Relaxed structures from a DFT study of these cases:
- an O vacancy with added F near the interface of Al2O3 on In-terminated InAs(001)
- an O vacancy near the interface of Al2O3 on In-terminated InAs(001)

They can include metastable forms and reference structures, such as a clean host or a free molecule. Learned potentials proposed many of the starting structures, and made any amorphous part.

A periodic cell (Al62As40FH2In48O104, charge -1), relaxed in r2SCAN:
257
Lattice="12.2171 0 0 0 12.2171 0 -0.1269 -0.2775 28.9809" pbc="T T T"
In 3.267 5.314 0.005
In 12.053 9.226 0.089
In 2.64 12.194 0.058
In 6.251 8.736 0.36
In 6.162 2.728 0.48
In 8.987 6.102 0.493
In 9.153 11.889 0.51
As 1.394 4.173 1.503
As 4.438 7.261 1.562
As 1.481 10.501 1.73
As 4.348 1.331 1.755
As 10.857 7.44 1.76
As 10.666 1.276 1.942
As 7.566 4.442 1.929
As 7.418 10.532 1.892
In 0.074 5.819 3.203
In 3.013 8.886 3.168
In 9.181 8.972 3.168
In 2.932 2.903 3.286
In 5.967 5.949 3.338
In 5.908 12.093 3.343
In 9.133 2.878 3.353
In 0.011 11.979 3.383
As 7.54 1.35 4.838
As 10.71 4.402 4.822
As 1.52 7.393 4.79
As 7.606 7.486 4.76
As 4.471 10.432 4.804
As 10.626 10.461 4.846
As 1.499 1.344 4.878
As 4.461 4.403 4.864
In 9.112 5.933 6.293
In 12.171 8.912 6.33
In 6.097 8.987 6.329
In 9.086 12.019 6.347
In 6.031 2.878 6.371
In 12.165 2.857 6.386
In 3.001 5.943 6.428
In 3.011 11.999 6.364
As 4.534 1.316 7.908
As 10.604 1.346 7.892
As 1.46 4.385 7.932
As 7.594 4.415 7.866
As 10.624 7.411 7.89
As 4.597 7.465 7.904
As 1.462 10.483 7.868
As 7.569 10.52 7.924
In 2.998 2.845 9.433
In 9.09 2.889 9.431
In 3.076 9.039 9.387
In 9.11 8.962 9.42
In 12.149 12.024 9.388
In 6.091 5.91 9.456
In 12.104 5.867 9.461
In 6.071 12.065 9.491
As 1.533 7.44 10.8
As 10.647 10.508 10.928
As 1.435 1.336 10.964
As 7.588 1.411 11.027
As 4.562 4.331 10.959
As 7.609 7.44 10.995
As 4.517 10.569 11.02
As 10.591 4.343 11.064
In 0.078 8.98 12.327
In 2.993 5.914 12.364
In 6.055 8.975 12.502
In 9.14 12.048 12.477
In 2.995 -0.071 12.56
In 12.129 2.776 12.585
In 6.047 2.888 12.64
In 9.128 5.959 12.606
As 4.371 7.498 13.892
As 10.873 7.488 13.874
As 1.466 4.428 13.966
As 1.443 10.539 13.988
As 7.551 10.597 13.958
As 10.685 1.177 14.204
As 4.483 1.38 14.219
As 7.471 4.537 14.2
In 9.297 9.128 15.219
In 8.812 2.596 15.354
In 3.204 3.295 15.539
In 0.066 5.983 15.539
In 5.692 6.023 15.642
In 2.945 9.127 15.589
H 8.414 7.634 15.741
In 5.94 11.871 15.712
In 12.05 11.619 15.771
O 7.232 1.344 15.976
O 4.786 10.075 16.087
O 11.105 9.813 16.324
O 3.997 5.02 16.551
O 10.966 5.143 16.772
O 6.455 7.561 16.872
O 1.401 6.772 17.033
O 3.844 7.696 17.103
Al 5.232 8.768 17.193
O 1.143 0.042 17.304
O 2.39 2.596 17.329
O 8.338 9.787 17.256
O 8.934 2.671 17.409
Al 8.029 8.024 17.587
O 1.794 9.635 17.565
Al 3.048 6.136 17.656
O 9.842 7.734 17.717
Al 7.319 1.379 17.752
O 11.475 1.852 17.778
Al 9.912 5.953 17.822
O 6.111 0.054 17.903
Al 0.933 1.683 17.947
O 8.252 5.374 17.867
Al 10.845 9.179 17.956
Al 1.366 8.093 18.231
O 8.712 0.46 18.42
Al 8.716 10.947 18.513
Al 1.909 11.163 18.477
Al 8.257 3.797 18.577
O 5.688 9.613 18.621
Al 10.011 1.759 18.703
O 6.759 2.808 18.739
O 10.491 10.703 18.773
O 3.504 11.621 18.783
Al 2.934 3.13 18.947
O 2.596 4.858 18.98
Al 5.146 11.267 18.966
O 12.089 8.511 19.117
O 2.534 7.299 19.281
O 7.567 7.726 19.299
O 5.557 5.178 19.398
O 1.593 2.151 19.594
O 10.16 5.852 19.553
O 9.26 3.047 19.845
Al 6.416 6.535 19.938
O 8.101 10.202 19.941
Al 5.8 3.586 20.022
O 0.839 11.518 19.972
O 4.247 2.689 20.052
Al 11.245 11.532 20.147
Al 6.599 9.188 20.187
O 10.655 0.951 20.294
Al 2.048 5.674 20.505
O 0.339 6.262 20.548
O 5.344 7.843 20.493
Al 3.61 7.966 20.534
O 11.601 3.391 20.633
Al 11.263 5.061 20.661
O 5.638 10.881 20.72
Al 11.752 7.928 20.819
Al 9.152 6.552 20.89
O 3.112 9.528 20.996
Al 0.91 2.745 21.096
O 9.954 8.112 21.075
O 7.52 6.057 21.248
Al 10.11 2.381 21.364
Al 8.944 9.734 21.449
O 3.293 0.186 21.469
O 3.25 6.509 21.489
O 10.604 10.523 21.451
Al 1.554 -0.175 21.589
Al 4.225 1.699 21.605
O 6.62 3.635 21.599
O 1.784 4.202 21.634
O 5.917 1.137 21.665
Al 4.078 10.741 21.806
O 10.111 5.422 21.926
O 7.386 8.812 21.924
O 0.834 1.357 22.182
Al 6.594 11.768 22.221
O 8.727 1.688 22.275
O 0.234 8.187 22.424
O 8.284 11.177 22.361
Al 7.052 2.221 22.621
O 0.698 10.862 22.578
Al 7.031 5.155 22.716
O 3.81 2.74 22.913
O 10.89 2.912 23.049
O 5.226 5.275 23.092
Al 3.914 6.598 23.113
Al 11.248 10.783 23.096
O 5.365 10.931 23.128
F 2.537 8.002 23.349
Al 1.635 9.483 23.286
O 2.986 10.674 23.305
Al 8.953 0.259 23.436
Al 1.561 4.496 23.443
O 0.027 5.313 23.403
Al 6.67 8.174 23.4
O 10.803 0.262 23.46
O 8.38 4.231 23.528
Al 10.308 4.671 23.599
Al 12.046 1.654 23.726
Al 11.851 7.005 23.661
O 4.937 7.931 23.691
O 7.15 0.622 23.772
Al 4.742 3.775 23.921
O 7.307 6.597 23.917
O 6.293 2.863 24.229
O 2.815 5.6 24.16
O 10.862 9.504 24.185
O 1.116 3.047 24.35
O 10.247 6.485 24.27
Al 4.193 11.292 24.373
O 6.719 9.11 24.93
O 1.238 9.679 25.034
O 8.969 11.482 24.978
O 4.505 0.655 25.057
Al 8.207 3.598 25.169
O 0.276 7.391 25.247
Al 6.45 1.224 25.334
O 0.478 0.887 25.399
O 9.948 4.111 25.434
Al 7.578 10.508 25.504
O 4.368 4.342 25.607
Al 4.998 8.445 25.624
Al 11.807 9.136 25.62
Al 7.13 6.365 25.685
O 4.172 10.155 25.713
O 8.124 1.994 25.937
Al 3.592 6.013 25.852
Al 1.264 2.419 25.993
Al 10.207 6.739 25.995
O 3.293 7.838 25.996
O 5.446 6.732 26.113
O 7.135 4.624 26.185
O 6.491 11.712 26.182
Al 2.301 9.266 26.397
O 8.528 7.088 26.454
O 11.534 10.724 26.518
Al 9.846 11.152 26.485
Al 4.115 1.268 26.669
Al 0.641 11.864 26.698
O 5.648 2.157 26.796
Al 5.585 3.929 26.776
Al 0.796 6.657 26.783
O 10.65 8.277 26.808
O 2.689 2.12 26.881
Al 10.874 4.059 26.922
O 8.518 9.997 26.886
O 11.448 5.758 26.981
Al 5.183 10.878 27.042
O 0.175 3.212 27.096
O 2.286 5.67 27.084
O 2.019 10.837 27.207
O 1.08 8.277 27.532
O 5.532 9.25 27.529
O 9.715 0.229 27.619
Al 8.799 1.727 27.573
Al 9.066 8.557 27.712
O 4.307 -0.069 27.833
H 9.237 5.158 27.932
O 10.021 2.934 28.007
O 0.695 0.527 28.254
O 4.997 4.186 28.414
O 7.659 1.332 28.837
O 8.014 7.708 28.914
O 10.009 9.732 28.901
In 11.885 2.183 28.974

A periodic cell (Al62As40FH2In48O104, charge -1), relaxed in HSE06:
257
Lattice="12.2171 0 0 0 12.2171 0 -0.1269 -0.2775 28.9809" pbc="T T T"
In 3.287 5.344 0.014
In 2.635 12.188 0.042
In 12.065 9.213 0.123
In 6.27 8.764 0.361
In 6.17 2.775 0.527
In 8.986 6.122 0.51
In 9.201 11.865 0.526
As 1.415 4.186 1.51
As 4.467 7.281 1.579
As 1.49 10.514 1.739
As 4.355 1.332 1.751
As 10.849 7.451 1.787
As 10.682 1.294 1.937
As 7.446 10.539 1.906
As 7.575 4.474 1.972
In 0.082 5.825 3.209
In 3.026 8.898 3.176
In 9.185 8.98 3.212
In 2.946 2.901 3.287
In 5.92 12.104 3.34
In 9.142 2.883 3.362
In 5.971 5.97 3.37
In 0.017 11.996 3.387
As 7.548 1.356 4.845
As 10.719 4.408 4.829
As 1.527 7.404 4.792
As 7.61 7.497 4.793
As 4.485 10.446 4.807
As 1.507 1.355 4.883
As 4.463 4.409 4.872
As 10.641 10.48 4.86
In 9.123 5.936 6.306
In 12.183 8.923 6.336
In 6.098 9.004 6.346
In 6.038 2.886 6.375
In 12.174 2.866 6.392
In 3.004 5.95 6.43
In 3.02 12.009 6.366
In 9.093 12.031 6.358
As 4.538 1.327 7.911
As 10.613 1.356 7.9
As 1.466 4.394 7.937
As 7.6 4.42 7.873
As 10.635 7.422 7.894
As 4.596 7.473 7.908
As 1.472 10.494 7.873
As 7.577 10.531 7.934
In 3.003 2.853 9.436
In 9.095 2.895 9.438
In 3.078 9.045 9.393
In 9.117 8.968 9.422
In 12.157 12.032 9.393
In 6.093 5.919 9.456
In 12.111 5.876 9.464
In 6.073 12.074 9.493
As 1.536 7.446 10.806
As 10.654 10.514 10.929
As 1.44 1.345 10.968
As 7.591 1.415 11.029
As 4.563 4.344 10.958
As 7.615 7.446 10.993
As 4.52 10.578 11.02
As 10.598 4.351 11.064
In 0.076 8.98 12.329
In 2.995 5.922 12.368
In 6.063 8.985 12.494
In 9.144 12.051 12.476
In 2.998 -0.063 12.562
In 12.129 2.782 12.587
In 6.047 2.897 12.632
In 9.131 5.962 12.605
As 4.379 7.51 13.884
As 10.871 7.492 13.875
As 1.466 4.435 13.966
As 1.452 10.535 13.985
As 7.557 10.599 13.956
As 10.687 1.178 14.201
As 4.485 1.393 14.215
As 7.475 4.534 14.194
In 9.294 9.128 15.222
In 8.802 2.584 15.356
In 3.195 3.299 15.545
In 0.064 5.988 15.54
In 5.69 6.028 15.624
In 2.963 9.138 15.586
H 8.418 7.634 15.735
In 5.94 11.877 15.704
In 12.059 11.608 15.763
O 7.231 1.34 15.978
O 4.799 10.074 16.083
O 11.089 9.826 16.326
O 3.997 5.031 16.532
O 10.976 5.164 16.779
O 6.46 7.555 16.859
O 1.404 6.775 17.025
O 3.843 7.703 17.093
Al 5.239 8.762 17.185
O 1.132 0.041 17.304
O 2.391 2.595 17.332
O 8.346 9.781 17.263
O 8.933 2.655 17.406
Al 3.047 6.141 17.643
Al 8.026 8.025 17.592
O 1.788 9.634 17.561
O 9.835 7.729 17.721
Al 7.322 1.367 17.752
O 11.476 1.855 17.784
Al 9.914 5.95 17.834
O 6.11 0.042 17.89
O 8.266 5.355 17.877
Al 0.931 1.681 17.951
Al 10.836 9.175 17.954
Al 1.367 8.093 18.227
O 8.714 0.448 18.418
Al 8.718 10.938 18.52
Al 1.905 11.16 18.475
Al 8.262 3.78 18.577
O 5.687 9.603 18.617
Al 10.014 1.749 18.704
O 6.765 2.793 18.742
O 10.489 10.692 18.783
O 3.503 11.609 18.768
Al 2.932 3.133 18.95
O 2.604 4.861 18.972
Al 5.144 11.257 18.954
O 12.085 8.5 19.11
O 2.536 7.298 19.275
O 7.558 7.719 19.297
O 5.579 5.166 19.401
O 1.59 2.157 19.593
O 10.165 5.851 19.564
O 9.264 3.032 19.842
Al 6.42 6.527 19.946
O 8.093 10.193 19.942
O 4.248 2.689 20.05
Al 5.807 3.575 20.024
O 0.838 11.516 19.972
Al 6.593 9.18 20.185
Al 11.245 11.524 20.152
O 10.655 0.943 20.293
Al 2.048 5.672 20.497
O 0.341 6.253 20.544
O 5.342 7.833 20.491
Al 3.61 7.963 20.531
O 11.596 3.385 20.639
Al 11.265 5.055 20.672
O 5.634 10.883 20.707
Al 11.743 7.913 20.812
Al 9.155 6.546 20.898
O 3.12 9.527 20.981
Al 0.903 2.739 21.096
O 9.949 8.108 21.073
O 7.524 6.055 21.255
Al 10.107 2.369 21.364
Al 8.934 9.729 21.447
O 3.289 0.191 21.461
O 3.249 6.505 21.483
O 10.59 10.522 21.453
Al 1.555 -0.183 21.592
Al 4.225 1.701 21.604
O 6.622 3.629 21.602
O 1.778 4.199 21.627
O 5.914 1.136 21.665
Al 4.073 10.746 21.789
O 10.113 5.421 21.932
O 7.38 8.807 21.925
O 0.828 1.348 22.178
Al 6.586 11.766 22.214
O 8.723 1.679 22.276
O 0.221 8.174 22.418
O 8.271 11.172 22.358
Al 7.051 2.215 22.623
O 0.687 10.853 22.569
Al 7.031 5.148 22.719
O 3.814 2.742 22.91
O 10.883 2.904 23.047
O 5.226 5.27 23.087
Al 3.914 6.585 23.106
Al 11.239 10.777 23.093
O 5.353 10.925 23.109
F 2.533 8.01 23.331
Al 1.625 9.484 23.285
O 2.972 10.683 23.289
Al 8.944 0.248 23.433
Al 1.557 4.489 23.436
O 0.025 5.307 23.403
Al 6.661 8.166 23.399
O 10.794 0.254 23.459
O 8.379 4.228 23.532
Al 10.303 4.665 23.601
Al 12.037 1.646 23.718
Al 11.849 6.999 23.66
O 4.931 7.918 23.691
O 7.145 0.619 23.77
Al 4.746 3.773 23.919
O 7.298 6.592 23.92
O 6.296 2.862 24.225
O 2.811 5.596 24.154
O 10.859 9.497 24.176
O 1.109 3.038 24.336
O 10.249 6.475 24.269
Al 4.189 11.281 24.359
O 6.705 9.105 24.926
O 4.503 0.636 25.046
O 1.227 9.675 25.031
O 8.957 11.47 24.975
Al 8.197 3.595 25.171
O 0.275 7.386 25.246
Al 6.447 1.22 25.332
O 0.466 0.883 25.392
O 9.94 4.11 25.434
Al 7.566 10.499 25.506
O 4.364 4.347 25.601
Al 4.984 8.44 25.609
Al 11.793 9.133 25.613
Al 7.12 6.36 25.686
O 4.17 10.147 25.699
Al 3.588 6.015 25.848
O 8.118 1.995 25.942
Al 1.26 2.408 25.976
Al 10.203 6.724 25.991
O 3.283 7.838 25.994
O 5.436 6.736 26.111
O 7.122 4.62 26.184
O 6.485 11.706 26.181
Al 2.278 9.253 26.398
O 8.526 7.063 26.46
O 11.518 10.732 26.503
Al 9.828 11.143 26.486
Al 4.111 1.255 26.651
Al 0.632 11.86 26.689
O 5.633 2.149 26.769
Al 5.575 3.915 26.77
Al 0.789 6.657 26.783
O 10.641 8.267 26.787
O 2.683 2.099 26.851
Al 10.882 4.048 26.91
O 8.511 9.98 26.879
O 11.444 5.75 26.979
Al 5.17 10.876 27.028
O 0.188 3.215 27.085
O 2.292 5.685 27.098
O 2.003 10.825 27.203
O 1.06 8.271 27.541
O 5.515 9.262 27.546
O 9.663 0.209 27.63
Al 8.786 1.733 27.584
Al 9.075 8.548 27.704
O 4.289 -0.078 27.82
O 10.045 2.913 27.992
H 9.24 5.135 27.972
O 0.698 0.529 28.245
O 4.993 4.175 28.41
O 7.648 1.406 28.854
O 8.021 7.716 28.912
O 10.035 9.725 28.881
In 11.908 2.195 28.963

A periodic cell (Al62As40FH2In48O104, charge -1), relaxed in HSE06:
257
Lattice="12.2171 0 0 0 12.2171 0 -0.1269 -0.2775 28.9809" pbc="T T T"
In 3.171 5.423 0.018
In 2.605 0.07 0.206
In 6.207 8.769 0.228
In 6.045 2.895 0.556
In 8.91 6.136 0.558
In 11.982 8.894 0.556
In 9.309 11.661 0.614
As 1.347 4.14 1.493
As 4.449 7.312 1.56
As 4.32 1.378 1.801
As 1.456 10.51 1.78
As 10.725 1.243 1.896
As 7.373 10.498 1.876
As 7.509 4.504 2.026
As 10.594 7.358 2.127
In 3.039 8.918 3.181
In 9.134 2.875 3.296
In 2.864 2.952 3.308
In 0.07 5.745 3.258
In 5.911 12.1 3.334
In 5.921 6.024 3.395
In 8.994 8.999 3.395
In 0.03 12.008 3.442
As 7.549 1.36 4.817
As 1.512 7.41 4.778
As 4.479 10.462 4.831
As 1.496 1.372 4.935
As 10.686 4.348 4.861
As 4.433 4.422 4.879
As 7.502 7.482 4.934
As 10.607 10.504 4.886
In 9.117 5.915 6.328
In 12.167 8.924 6.332
In 6.034 2.899 6.354
In 12.147 2.853 6.445
In 2.98 5.967 6.436
In 6.033 9.035 6.438
In 3.018 12.021 6.392
In 9.077 12.058 6.382
As 4.55 1.344 7.916
As 10.593 1.351 7.947
As 1.454 4.408 7.949
As 7.582 4.417 7.888
As 10.627 7.427 7.899
As 1.46 10.495 7.878
As 4.55 7.474 7.956
As 7.57 10.556 7.964
In 3.014 2.878 9.434
In 9.117 8.98 9.434
In 3.056 9.065 9.426
In 12.157 12.026 9.411
In 9.086 2.915 9.457
In 6.089 5.931 9.471
In 12.115 5.899 9.475
In 6.075 12.099 9.516
As 1.535 7.46 10.835
As 1.456 1.358 10.953
As 7.594 1.437 11.047
As 4.566 4.361 10.976
As 7.611 7.464 11.006
As 10.659 10.512 10.951
As 4.528 10.591 11.035
As 10.604 4.371 11.064
In 3.015 5.951 12.39
In 0.096 9.002 12.36
In 6.069 9.003 12.526
In 9.167 12.085 12.478
In 3.002 -0.05 12.557
In 12.155 2.805 12.564
In 6.06 2.921 12.643
In 9.142 5.982 12.6
As 4.395 7.524 13.932
As 10.905 7.474 13.881
As 1.49 4.441 13.958
As 1.471 10.57 13.992
As 7.572 10.645 13.954
As 10.738 1.208 14.179
As 4.479 1.427 14.208
As 7.513 4.539 14.195
In 9.361 9.179 15.143
In 8.869 2.601 15.345
In 3.204 3.322 15.56
In 0.089 5.962 15.551
In 5.754 6.019 15.629
In 2.975 9.181 15.614
H 8.373 7.783 15.655
In 5.939 11.936 15.668
In 12.117 11.693 15.789
O 7.305 1.341 15.945
O 4.838 10.089 16.063
O 11.095 9.928 16.277
O 4.031 5.055 16.525
O 11.089 5.089 16.845
O 6.519 7.572 16.84
O 1.47 6.796 16.972
O 3.894 7.74 17.184
Al 5.296 8.781 17.163
O 1.294 0.116 17.252
O 9.033 2.6 17.393
O 2.414 2.68 17.373
O 8.659 9.752 17.399
O 1.75 9.654 17.481
Al 3.087 6.178 17.615
O 9.865 7.646 17.591
Al 8.089 8.022 17.576
Al 7.385 1.379 17.718
O 6.091 0.133 17.84
O 11.542 1.758 17.835
O 8.314 5.294 17.766
Al 9.954 5.906 17.804
Al 10.683 9.24 17.865
Al 1.004 1.699 18.023
Al 1.307 8.118 18.154
Al 1.929 11.167 18.428
O 8.725 0.451 18.469
Al 8.364 3.753 18.532
O 5.896 9.656 18.52
Al 8.845 10.97 18.647
O 6.84 2.823 18.68
Al 10.079 1.684 18.753
O 3.57 11.324 18.762
O 11.981 8.471 18.928
O 10.596 10.713 18.901
Al 5.24 11.254 18.885
Al 2.961 3.267 18.965
O 2.65 4.996 19.002
O 5.617 5.211 19.336
O 2.427 7.436 19.335
O 7.603 7.723 19.278
O 1.644 2.284 19.649
O 10.079 5.82 19.559
O 9.313 2.996 19.835
Al 5.899 3.628 19.942
Al 6.429 6.571 19.899
O 0.954 11.622 19.917
O 4.329 2.802 19.975
O 8.107 10.205 19.981
Al 6.62 9.198 20.151
Al 11.377 11.483 20.33
O 10.705 0.905 20.374
O 0.25 6.224 20.401
O 5.308 7.889 20.368
Al 1.982 5.801 20.51
Al 3.591 8.015 20.52
Al 11.693 7.873 20.603
O 11.618 3.382 20.664
Al 11.202 5.03 20.659
O 5.634 10.871 20.66
Al 9.139 6.526 20.93
O 3.36 0.396 21.122
O 9.945 8.08 21.069
Al 0.96 2.87 21.164
O 7.484 6.076 21.242
O 3.083 9.551 21.15
Al 10.126 2.362 21.376
Al 4.329 1.803 21.485
O 6.687 3.601 21.536
O 3.191 6.642 21.546
Al 8.887 9.702 21.48
Al 1.673 0.055 21.636
O 5.968 1.132 21.627
O 10.477 10.504 21.573
Al 4.073 10.987 21.613
O 1.777 4.351 21.661
O 10.049 5.333 21.931
O 0.491 8.477 21.859
O 7.341 8.758 21.902
O 0.522 11.063 22.248
O 0.872 1.511 22.278
O 8.746 1.64 22.294
Al 6.515 11.767 22.312
Al 1.722 9.688 22.367
O 8.161 11.108 22.399
Al 7.083 2.2 22.607
Al 7.045 5.107 22.672
O 3.852 2.704 22.855
O 2.71 11.206 22.919
O 5.272 5.151 23.012
Al 4.078 6.444 23.039
O 10.835 2.993 23.051
Al 11.279 10.77 23.129
O 5.114 11.048 23.078
O 0.44 6.118 23.245
Al 8.899 0.181 23.424
Al 1.518 4.834 23.443
Al 6.625 8.112 23.371
O 10.748 0.226 23.505
O 8.293 4.163 23.547
O 4.882 7.882 23.583
Al 11.92 1.737 23.725
Al 10.078 4.678 23.652
Al 0.38 7.774 23.67
O 7.118 0.593 23.784
O 1.965 8.751 23.804
Al 4.758 3.69 23.916
O 7.284 6.549 23.899
O 2.944 5.692 24.145
O 11.522 9.311 24.127
O 6.315 2.822 24.234
O 10.274 6.309 24.31
Al 3.815 11.486 24.282
O 1.009 3.44 24.37
O 6.655 9.063 24.884
O 8.866 11.329 24.933
O 4.55 0.7 25.004
Al 8.095 3.465 25.187
F 2.285 -0.18 25.331
O 0.256 1.19 25.348
Al 6.359 1.153 25.359
O 9.832 3.921 25.441
O 3.987 10.09 25.438
Al 2.302 8.943 25.512
O 4.401 4.304 25.561
O 0.685 7.71 25.634
Al 5.033 8.388 25.647
Al 7.462 10.434 25.563
Al 7.175 6.28 25.68
Al 3.629 5.944 25.837
Al 1.185 2.647 25.924
Al 10.216 6.746 25.927
Al 11.882 9.292 25.921
O 8.01 1.88 26.002
O 3.394 7.722 26.008
O 5.517 6.689 26.091
O 7.109 4.549 26.224
O 11.338 11.008 26.189
O 6.363 11.637 26.194
Al 0.715 11.877 26.305
O 1.265 10.067 26.378
O 8.545 7.054 26.461
Al 9.68 11.225 26.495
Al 3.943 1.282 26.564
O 2.631 2.298 26.748
O 10.63 8.315 26.71
O 5.516 2.096 26.819
Al 5.535 3.865 26.798
O 11.388 5.711 26.847
Al 4.919 10.836 26.831
Al 10.776 4.021 26.909
O 8.449 9.969 26.936
O 2.319 5.578 27.047
Al 0.766 6.547 27.039
O 0.132 3.269 27.177
O 5.409 9.256 27.376
O 3.917 -0.2 27.625
O 9.486 0.164 27.749
Al 8.655 1.721 27.674
Al 9.085 8.52 27.689
O 0.849 0.341 27.988
O 9.994 2.833 27.99
H 9.329 5.134 28.077
O 4.927 4.225 28.412
O 0.866 7.404 28.514
In 11.877 1.993 28.791
O 7.515 1.559 28.94
O 7.976 7.72 28.881
O 10.109 9.603 28.878
